HSE06 gives Cs3InO3 (P-1) a magnetic moment of 0.00 μB/atom.

r2SCAN predicts that double perovskite La2ZnTiO6 has a magnetic moment of 0.00 μB/atom.

PBEsol gives Rb3Nb8O12 (No. 139) a magnetic moment of 0.00 μB/atom.

r2SCAN predicts that TcCu49Ge6 (No. 25) has a magnetic moment of 0.00 μB/atom.

r2SCAN gives Be2Ge2AsP3 (No. 5) a magnetic moment of 0.00 μB/atom.

r2SCAN gives ScHfZr2N4 (No. 166) a magnetic moment of 0.00 μB/atom.

HSE06 predicts that PbLu2UO8 (No. 119) has a magnetic moment of 0.00 μB/atom.

PBEsol gives TiNbN2 (No. 166) a magnetic moment of 0.00 μB/atom.

r2SCAN predicts that CsTa68S8 (Cmmm) has a magnetic moment of 0.00 μB/atom.

r2SCAN gives Ba21OSe6S8F12 (No. 157) a magnetic moment of 0.00 μB/atom.

r2SCAN gives Ba2MgTeO6 (No. 225) a magnetic moment of 0.00 μB/atom.

r2SCAN predicts that Ta7Se2S (No. 8) has a magnetic moment of 0.00 μB/atom.